Simulation summary

We ran AM05+SOC on hexagonal Cu2 Mg1 Y1 (P6_3/mmc, #194) and found that its mean density of states in a window of roughly ±0.2 eV centred on EF is 0.761 states/eV per atom.
We ran DFT (r2SCAN) on monoclinic Li2 S2 Si1 Te2 Zn1 (C2, #5) and found that its cell volume per atom is 23.4 Å3/atom.